Simulation summary

Ruddlesden-Popper Sr₄Ti₃O₁₀ with 1 La_Sr + 1 Na_Sr in a supercell of 2 formula units, lowest-energy configuration found, zero stress, SG P1, ideal RP-cell axes a ≤ b
functional: PBEsol on r2SCAN+rVV10 geometries
remark: not checked against measurements; the Ruddlesden-Popper cell can't hold tilts that may lower it
a-axis Born effective charge averaged over the O atoms: -3.07 e
site-averaged b-axis Born effective charge of oxygen: -3.06 e
mean O Born charge Z* parallel to the c axis: -2.78 e

RP-type layered perovskite Ba₄Zr₃O₁₀, 0% biaxially strained (001) film, I4/mmm structure, axes as in the high-symmetry RP parent cell, a ≤ b
functional: PBEsol on r2SCAN+rVV10 geometries
remark: not checked against measurements
a-axis Born effective charge averaged over the O atoms: -2.86 e
site-averaged b-axis Born effective charge of oxygen: -2.86 e
mean O Born charge Z* parallel to the c axis: -2.86 e